Calculated properties

According to DFT-HSE06, a zirconium–oxygen divacancy (VZr–VO) in monoclinic ZrO2 [P21/c, no. 14] (charge -1, spin 1/2, on the O site with 3 Zr at a mean 2.09 Å, about C1 symmetry, nucleus: Zr with 7 O at 2.04 to 2.28 Å, 4.55 Å from the atom with the most spin) (remark: this charge is never the stable one; the isotropic part is numerically unsure by about 3 MHz; the isotropic part lacks core polarization) has a ⁹¹Zr isotropic hyperfine coupling constant of -1.30 MHz.